hafnium zirconate [Pc], tantalum-strontium pair (Ta_Hf–Sr_Hf), polar orthorhombic, layer-by-layer Hf/Zr ordering on (001), defect charge -2, total spin 1/2, defect point group ≈ C1
functional: PBEsol on HSE06 geometries
spin population summed over all Hf atoms: 0.03 electrons
spin population summed over all O atoms: 0.26 electrons
spin population summed over all Sr atoms: 0.00 electrons
spin population summed over all Ta atoms: 0.54 electrons
spin population summed over all Zr atoms: 0.18 electrons

o-hafnium dioxide [Pca21], oxygen-silicon pair (O_i–Si_Hf), -1 charge state, S = 1/2, symmetry close to C1
functional: HSE06
remark: this charge is never the stable one; the electron may be partly the host's own
spin population summed over all Hf atoms: -0.02 electrons
spin population summed over all O atoms: 1.02 electrons
spin population summed over all Si atoms: 0.00 electrons